Simulation summary

Within ωB97M-V/SMD//B3LYP-D4, splitting of Si(CH₃)(OH)₂–CH₃ (a cluster mimicking low-k organosilica) at the Si–C bond by F⁻ in water (microsolvated by 3 extra waters, 1 mol/L etchant, associative route) (remark: this method missed its lab check; the change with temperature is unreliable) is found to have a ΔG‡(80 °C, largest rise from reactants or any earlier minimum) of 177.9 kJ/mol and a common logarithm of the transition-state theory (TST) rate per bond per second in 1 molar etchant at 80 °C of -13.4.

The etch step (*Si)GeH3 + *Ge-H → *Si + *Ge + GeH4(g) (GeH4 leaving, with a neighbour's H; once the site has reacted with 2 H2) on (100) surface of Si₀.₅Ge₀.₅ in the 2×1 reconstruction with one H at each end of every dimer (reaction site: Ge, initial bonds to H: 1.53, 1.53 and 1.54 Å, to Si: 2.40 Å, bond broken: 2.40 Å, cell area: 1.22 nm²) was studied in RPBE//r2SCAN+rVV10 (remark: r2SCAN+rVV10 missed its lab check on barriers; may include the relief of strain in an etched pit; one random arrangement of the alloy), where its reverse activation energy relative to the adsorbed products equals 0.87 eV.

Within RPBE-D3//r2SCAN+rVV10, TaCl₅/hydroxylated m-HfO₂(001), bridging OH density 7.6 nm⁻² (molecular adsorbate, areal density 0.95 nm⁻²) (remark: not checked against measurements) is found to have an energy of adsorption, negative when adsorption is favorable of -1.56 eV.

Si on Hf's site near the interface of HfO2 on Si(001) (2.9 Å into the amorphous HfO2 from interface 2, the lower (001) face of Si against HfO2, at a site bonded to 6 O) was studied in HSE06 hybrid DFT (remark: one site in one model), where its net spin magnetic moment in charge state 0 equals 0.00 μ_B, its d_min of the Si atom (bond to O, q = 0) equals 1.603 angstrom and its atomic charge of Si in the intrinsic atomic orbital basis, charge state 0 equals 1.74 e.

The Be(Ga)-Vac(Ga) complex in hexagonal GaN (charge -1, spin 3/2, about C1 symmetry, nucleus: N with 1 Be at 1.76 Å and 2 Ga at 1.93 Å, with the most spin) was studied in HSE06 hybrid DFT, where its smallest-magnitude principal value of the ¹⁴N hyperfine tensor equals -2.57 MHz, its ¹⁴N A-tensor eigenvalue of intermediate magnitude equals -2.79 MHz, its largest-magnitude principal value of the ¹⁴N hyperfine tensor equals 36.3 MHz and its core-polarization correction to the ¹⁴N Fermi-contact hyperfine coupling equals -13.3 MHz.

Within r2SCAN+rVV10, the reaction O-H* + O-PO(OMe)2* → (O)2PO(OMe)* + MeOH (later ligand exchange; following O-H* + PO(OMe)3 → O-PO(OMe)2* + MeOH; the grafted P is bonded to one O of the surface) on amorphous SiO2 with 4.1 OH per nm² (1.45 nm² cell) (remark: one patch of a glass that a learned potential made) is found to have a highest occupied orbital energy E_HOMO of the reacted slab (vacuum level at zero, any gaseous product desorbed) of -7.73 eV, a post-reaction slab LUMO (vs. vacuum, any volatile product removed) of -1.63 eV and a change in slab dipole per cell along the outward normal from before to after the step, once any volatile product has left of -0.02 e Å.

(Sc + V)-doped rutile TiO₂ (16-f.u. cell, Ti sites substituted with 1 Sc and 1 V) (lowest-energy arrangement identified, zero stress, space group Cm (No. 8), axes of the ideal rutile cell with a ≤ b) was studied in DFT (PBEsol) (remark: not checked against measurements), where its a-axis lattice constant equals 4.604 angstrom, its lattice constant b equals 4.604 angstrom, its length of lattice vector c equals 2.949 angstrom, its V_cell/Z equals 31.26 Å³ and its maximum deviation from 90° of the angles between lattice vectors equals 0.2 deg.

Within transition-state theory on HSE06//r2SCAN+rVV10 with r2SCAN+rVV10's prefactor, a single In adatom on one-layer MoSe₂ (remark: the same calculation in r2SCAN+rVV10 missed its lab check on barriers) is found to have a surface-diffusion hop rate per path, lowest-barrier direction, 25 °C of 1.7e+09 s⁻¹, a surface-diffusion hop rate per path, lowest-barrier direction, 100 °C of 7.2e+09 s⁻¹, a surface-diffusion hop rate per path, lowest-barrier direction, 250 °C of 3.6e+10 s⁻¹ and a surface-diffusion hop rate per path, lowest-barrier direction, 400 °C of 8.8e+10 s⁻¹.

Within r2SCAN+rVV10//rev-vdW-DF2, chd* → cyclo[CH₂CHCHCHCHCH]* + H* on Rh(111) at a CO precoverage of 7.9 nm⁻² (1.01 nm² cell, chd: 1,3-cyclohexadiene) (remark: not checked against measurements; the slab's lower magnetic state isn't used) is found to have a surface reaction energy ΔE, each adsorbate in its own cell of -0.36 eV.

the gas-phase reaction Nb(CH₃)₃Cl₂ + HI → Nb(CH₃)₂Cl₂I + CH₄ was studied in PBE0-D3(BJ)//ωB97X-D3(BJ) (remark: the same calculation in ωB97M-V missed its lab check on activation energies), where its 298 K activation enthalpy for the singlet channel measured from the separated-reactant asymptote equals 22.2 kJ/mol.

Within PBEsol with a finer k-mesh on r2SCAN+rVV10 geometries, a shorted capacitor of polar (Pca21) Hf0.5Zr0.5O2 (001) between Si-ended CoSi2(001) electrodes (8 cation planes thick, ordered alloy, fluorite-type CoSi2 strained to fit the film, abrupt single-domain model, polarization counted from cubic fluorite, with 1/2 N added for each outermost cation at its top interface, polarized toward the top interface) (remark: the same calculation in HSE06 missed its lab check; the electrode is strained by up to 5.1%) is found to have an electron barrier height for polarization directed away from the interface of 1.19 eV, a conduction-band offset from the electrode Fermi level (P toward the interface) of 0.77 eV, a p-type SBH (polarization away from the interface) of 2.84 eV and a hole barrier height for polarization directed toward the interface of 3.26 eV.

Within RPBE on r2SCAN geometries, Ni migration by the vacancy mechanism in TiSi2 (Cmcm) (on Ti's site, paired with a vacancy of Ti, axes a < c < b, rich limits set by the pure elements or spontaneous vacancies, ignoring other compounds) (remark: the same calculation in r2SCAN missed its lab check; diffusion in real samples may be far faster) is found to have an E_a for diffusion, equilibrium c_v, Ti-rich of 5.84 eV and an E_a for diffusion, equilibrium c_v, Si-rich of 4.46 eV.

Within r2SCAN with HSE06 band edges + a polaron self-interaction correction, Au(La) in rhombohedral AlLaO₃ (R-3c, No. 167) (dopant-favourable growth limit, (Δμ_Au, Δμ_La) = (0, -8.14) eV with respect to the elements) (remark: a lower state may be missing; not checked against measurements) is found to have a ΔE_f(q = +1) with the Fermi energy at the VBM of 2.84 eV.

the reaction 5 Mo(CO)6(g) + 3/2 Si2Cl6(g) + 9/2 H2(g) → Mo5Si3(s) + 30 CO(g) + 9 HCl(g) was studied in ωB97M(2) with measured sublimation enthalpies and rev-vdW-DF2's formation energy of the solid (remark: the same calculation in ωB97M-V missed its lab check), where its ΔH_r at 298 K equals 18.45 eV.

the gas-phase protolysis Si(CH3)(NH2)3 + NH3 → Si(NH2)4 + CH4 was studied in r2SCAN-D4//ωB97X-D3(BJ), where its Δ_rH(298 K) equals -74.4 kJ/mol.

the bond scission CH₃CH₂I(a) → CH₂CH₂I(a) + H(a) on Ru(0001) with an ethylbenzene adlayer of 1.3 molecules/nm² (1.59 nm² cell, PhEt: ethylbenzene) was studied in rev-vdW-DF2 (remark: this method missed its lab check on clean surfaces' barriers; a reactant or product has no intact minimum; further bonds break past the saddle), where its forward barrier E_a,fwd, referenced to the adsorbed reactant equals 0.13 eV.